[PBEsol] Ca2IrCuN2 (Pmmm): E_f = -0.63 eV atom⁻¹
[SevenNet-l3i5 (machine-learned potential)] FeCo4Mn (P3m1): shear modulus (VRH average) = 101.5 GPa, modulus of elasticity (Hill average) = 248.8 GPa, elastic stiffness coefficient c11 = 302.3 GPa, elastic stiffness coefficient c12 = 101.8 GPa, elastic stiffness coefficient c13 = 70.14 GPa, elastic stiffness coefficient c33 = 274.7 GPa
[DD-r²SCANH] Au3NbSe2Te2 (Cmm2): calculated lowest direct band-gap energy E_dir = 1.990 eV
[r²SCAN] BaRbSb (P4/nmm): calculated VBM–CBM gap = 1.32 eV
[PET-MAD-S 1.6 (machine-learned potential)] HgSiSr (P6_3/mmc), +1.6% uniaxial strain parallel to [0001]: frequency of the lowest Γ-point optical mode (negative values denote imaginary frequencies) = 38.92 cm-1
[HSE06] Al2BaGaMg (F222): DOS within ~0.4 eV of EF = 0.297 states/eV per atom, enthalpy of mixing ΔH_mix from the I-4m2 end members BaMgGa3 and BaMgAl3 = 27.34 meV atom⁻¹
[HSE06] F6Li8S (R-3) (remark: without LO-TO splitting): highest Γ-point phonon frequency = 586 cm-1
[PBEsol] CaCuSn (P4/nmm): E_f = -0.46 eV atom⁻¹
[r²SCAN] Li4N2Zn (R-3m): V/N = 10.2 A^3/atom
[r²SCAN] CuNbO3 (C2/m), -2% biaxial strain in the (001) plane (remark: without LO-TO splitting): highest Γ-point phonon frequency = 891 cm-1
[r²SCAN] Mo3Cr (Immm), +2% biaxial strain in the (001) plane, other dimensions held: ⟨dNN⟩ = 2.677 Å, shortest center-to-vertex distance in the Mo coordination polyhedron = 2.669 Å, distance from molybdenum to the furthest atom in its first coordination sphere = 2.727 Å
[PBEsol] CuIn3P2Te2 (P-4m2) (remark: without LO-TO splitting): highest Γ-point phonon frequency = 304 cm-1
[HSE06] CGe4Si (P3m1): frequency of the lowest Γ-point optical mode (negative values denote imaginary frequencies) = 68.90 cm-1
[SG4] CSi2Sn (R3m): V/N = 17.7 A^3/atom
[PET-MAD-S 1.6 (machine-learned potential)] CsK2P (Fm-3m): E_f = -0.32 eV atom⁻¹
[r²SCAN] AlCaSiZn2 (Imm2): E_f = -0.37 eV atom⁻¹
[r²SCAN] Ag2CdSe3SiTe (Cm), -3% biaxial strain parallel to (100): calculated VBM–CBM gap = 0.70 eV
[r²SCAN] ordered Cd0.75Zn0.25S0.25Te0.75 (R3m), -3% biaxial strain parallel to (11-20): calculated lowest direct band-gap energy E_dir = 0.692 eV
[PET-MAD-S 1.6 (machine-learned potential)] Mg2SrBr6 (P-62m): E_f = -1.80 eV atom⁻¹
[r²SCAN] Sr2CuIn3 (Cm): V/N = 27.5 A^3/atom
[PBEsol] ordered ZnS0.25Se0.25Te0.5 (I-42m): direction-averaged hole mass mh (harmonic mean) = 0.211 m0, shear modulus (VRH average) = 26.98 GPa, modulus of elasticity (Hill average) = 70.24 GPa, elastic stiffness coefficient c11 = 82.74 GPa, elastic stiffness coefficient c12 = 47.89 GPa, elastic stiffness coefficient c13 = 47.38 GPa
[rev-vdW-DF2] Cs3AuCl2 (I4/mmm): direction-averaged hole mass mh (harmonic mean) = 0.733 m0, shear modulus (VRH average) = 6.18 GPa, modulus of elasticity (Hill average) = 15.92 GPa, elastic stiffness coefficient c11 = 20.35 GPa, elastic stiffness coefficient c12 = 14.50 GPa
[PBE0+SOC] N5Nb3 (Cmcm): V/N = 12.7 A^3/atom
[LDA] V3Zn (P4/mmm): calculated VBM–CBM gap = 0.00 eV
[r²SCAN] ordered Ga0.5Al0.5N (P4/nmm), 2.5 GPa: V/N = 8.8 A^3/atom
[HSE06] Ag2AuIn (P4/mmm): calculated VBM–CBM gap = 0.00 eV
[HSE06] CdNiPbRh (F-43m): calculated VBM–CBM gap = 0.00 eV
[PBEsol] Al5Ni4Rh (P4/mmm): DOS within ~0.2 eV of EF = 0.386 states/eV per atom, shear modulus (VRH average) = 88.34 GPa, modulus of elasticity (Hill average) = 227.9 GPa, elastic stiffness coefficient c11 = 258.6 GPa, elastic stiffness coefficient c12 = 136.5 GPa, elastic stiffness coefficient c13 = 150.7 GPa
[SevenNet-0 (machine-learned potential)] Al7Ba2Zn (P-4m2): V/N = 23.7 A^3/atom
[PET-OMat-S (machine-learned potential)] CaCu2Hf (P4/mmm): shear modulus (VRH average) = 31.74 GPa, modulus of elasticity (Hill average) = 82.11 GPa, elastic stiffness coefficient c11 = 99.20 GPa, elastic stiffness coefficient c12 = 56.51 GPa, elastic stiffness coefficient c13 = 40.85 GPa, elastic stiffness coefficient c33 = 122.1 GPa
[EAM (force field)] MoSi2-type AlAu2, +1% biaxial strain parallel to (110): V/N = 17.6 A^3/atom
[r²SCAN] AgSnTa6 (Pm-3): V/N = 18.1 A^3/atom